Computed values

an SnS-type monolayer of SnSe, at -2% strain along the armchair axis with the other axis held, uniform polarization reversal at fixed lattice, at the transition state by r2SCAN+rVV10 (remark: not checked against measurements) → length of the shortest Sn–Se bond at the 5-coordinated Sn site 2.68 Å, longest Sn-Se distance for 5-coordinate Sn 3.16 Å